CsRbCu2BrCl3 in Cm by HSE06 => calculated minimum direct band gap 3.274 eV
MnCr2Te4 in P-1 by LDA => average DOS within approximately ±0.4 eV of the Fermi level 0.488 states/eV per atom, largest local spin magnetic moment μ_spin 4.059 μ_B
TiGeAs in I4mm by RPA@r2SCAN => formation enthalpy -0.44 eV atom⁻¹
CaRh2GaSi in I4mm by r²SCAN => average DOS within approximately ±0.2 eV of the Fermi level 0.392 states/eV per atom
Fr2AgAu5S4 in P-1 by PET-MAD-S 1.6 (machine-learned potential) (remark: doubtful: it relaxed to a cell whose proportions differ from the given one's by over 8%) => V/N 30.9 Å³ per atom
Mn2CoAl in F-43m, under biaxial strain of +1.5% in the (110) plane by r²SCAN => calculated band gap E_g 0.00 eV
Cd2Zn3S2Te3 in R3m, at 0.5 GPa by GGA-PBEsol => V/N 26.3 Å³ per atom
HgZn2SeTe2 in P3m1 by GGA-PBEsol => lowest zone-center optical phonon frequency (negative if imaginary) 23.62 cm-1, mean phonon thermal conductivity κ_ph at a temperature of 300 K 1.514 W m⁻¹ K⁻¹, lattice thermal conductivity perpendicular to the c axis at 300 K 1.742 W m⁻¹ K⁻¹, c-axis lattice thermal conductivity at 300 K 1.059 W m⁻¹ K⁻¹, κ_l,avg (300 K, no isotope scattering) 1.532 W m⁻¹ K⁻¹